Computed values

PtPd2Tl (space group P4/mmm), +1.6% biaxial strain in the (001) plane, other dimensions held
functional: MS-B86bl
DOS within ~0.2 eV of EF: 0.882 states/eV per atom
mean magnitude of the group velocity on the Fermi surface: 3.228 10⁵ m/s

VZnCd2In3 (space group C2/m)
functional: optB86b-vdW
DOS within ~0.2 eV of EF: 0.398 states/eV per atom

monoclinic Ba2MgAgAl4 (space group C2/m)
functional: DFT-PBEsol
DOS within ~0.2 eV of EF: 0.705 states/eV per atom

tetragonal HfCuSi2 (space group P4/nmm)
functional: rev-vdW-DF2
DOS within ~0.2 eV of EF: 0.384 states/eV per atom

tetragonal HfOs4Zn2Ge (space group P4/mmm)
functional: vdW-DF2
DOS within ~0.2 eV of EF: 0.939 states/eV per atom

BaVNiP2 (space group I-4m2), +2% biaxial strain in the (001) plane, other dimensions held
functional: DFT-PBEsol
DOS within ~0.2 eV of EF: 0.400 states/eV per atom
spin polarisation near the Fermi level: 55.33 %
highest spin magnetic moment among all atomic sites: 0.987 μB
magnetocrystalline anisotropy energy (MAE, easy axis positive): 0.005 meV atom⁻¹
magnetocrystalline anisotropy constant K (K > 0 for an easy axis): 0.040 MJ/m³
orbital magnetic moment of the most magnetic element: -0.005 μB

tetragonal V4Pt5Pd (space group P4/mmm)
functional: DFT-PBEsol
DOS within ~0.2 eV of EF: 0.739 states/eV per atom
Voigt–Reuss–Hill shear modulus: 134.1 GPa
polycrystalline Young's modulus (Hill): 343.8 GPa
elastic stiffness constant C11: 540.9 GPa
elastic stiffness constant C12: 92.89 GPa
elastic stiffness constant C13: 169.3 GPa

tetragonal Ta3Ti3In2 (space group I4mm)
functional: SOGGA
DOS within ~0.2 eV of EF: 0.785 states/eV per atom

orthorhombic Ag5Pd3Al (space group Imm2), biaxially strained by +2.4% in the (010) plane, cell otherwise fixed
functional: OFR2
DOS within ~0.2 eV of EF: 0.301 states/eV per atom

Ba2PtHgN (space group P4/mmm)
functional: DFT-r2SCAN
DOS within ~0.2 eV of EF: 0.676 states/eV per atom

orthorhombic Hf3GeO (space group Cmcm)
functional: DFT-PBEsol
DOS within ~0.2 eV of EF: 0.311 states/eV per atom

tetragonal ordered Ta0.2Nb0.8W (space group P4/mmm)
functional: DFT-PBEsol
DOS within ~0.2 eV of EF: 0.640 states/eV per atom

V6RuPd (space group Pm-3)
functional: DFT-PBEsol
DOS within ~0.2 eV of EF: 0.861 states/eV per atom

orthorhombic Co2AgRu4 (space group Imm2)
functional: DFT-PBEsol
DOS within ~0.2 eV of EF: 1.181 states/eV per atom
spin polarisation near the Fermi level: -18.87 %
highest spin magnetic moment among all atomic sites: 1.271 μB

hexagonal Ba3Mg3In2Ga (space group P-62m)
functional: r2SCAN+SOC
DOS within ~0.2 eV of EF: 0.853 states/eV per atom

tetragonal CrW2CN2 (space group I4/mmm)
functional: DFT-PBEsol
DOS within ~0.2 eV of EF: 0.611 states/eV per atom
Voigt–Reuss–Hill shear modulus: 163.5 GPa
polycrystalline Young's modulus (Hill): 426.0 GPa
elastic stiffness constant C11: 658.5 GPa
elastic stiffness constant C12: 236.9 GPa
elastic stiffness constant C13: 232.7 GPa

AuGa (space group Pnma)
functional: HISS
remark: doubtful: it relaxed to a cell whose proportions differ from the given one's by over 8%
DOS within ~0.2 eV of EF: 0.239 states/eV per atom

cubic ZrAu3S4 (space group P-43m)
functional: WC
DOS within ~0.2 eV of EF: 0.907 states/eV per atom

HfMoNb (space group P3m1)
functional: MS2
DOS within ~0.2 eV of EF: 1.008 states/eV per atom
mean magnitude of the group velocity on the Fermi surface: 3.918 10⁵ m/s

tetragonal Ir2CoAl4 (space group P4/mmm)
functional: MS1
DOS within ~0.2 eV of EF: 0.327 states/eV per atom
spin polarisation near the Fermi level: 36.00 %
highest spin magnetic moment among all atomic sites: 0.922 μB

tetragonal Ru2PtNiAl4 (space group P4mm)
functional: DFT (LDA)
DOS within ~0.2 eV of EF: 0.400 states/eV per atom

AuGaSeTe (space group R3m)
functional: HSE06+D3(BJ)
remark: doubtful: it relaxed to a cell whose proportions differ from the given one's by over 8%
DOS within ~0.2 eV of EF: 0.443 states/eV per atom

orthorhombic Y2CuGe6 (space group Amm2), -2% uniaxial deformation along [010]
functional: DFT-r2SCAN
DOS within ~0.2 eV of EF: 0.203 states/eV per atom
strain energy: 3.679 meV atom⁻¹
uniaxial tensile stress (negative in compression): -3.017 GPa

hexagonal Mn6GaGe (space group P-6m2)
functional: PBEsol+SOC
DOS within ~0.2 eV of EF: 0.893 states/eV per atom
highest spin magnetic moment among all atomic sites: 3.009 μB
maximum on-site orbital magnetic moment (absolute value): 0.006 μB